We ran DD-PBE0 on r²SCAN geometries on a single La impurity atom in fluorosilicate glass (FSG) (SiOF) with 7% F (charge +1, mean over cells) (remark: not checked against measurements; the glass is a bond-switching model; a lower path may be missing) and found that its ΔE‡ for 10 Å migration from the lowest-energy site is 2.46 eV.
We ran r2SCAN on ordered Ga-for-In substitution (1 per 8 In sites) in InP (indium(III) phosphide) in F-43m (neutral In7GaP8 cell of symmetry F-43m, in shear on (111) along [11-2], other stresses relaxed) and found that its strain perpendicular to the slip plane at a shear strain of 42% is -2.3 %.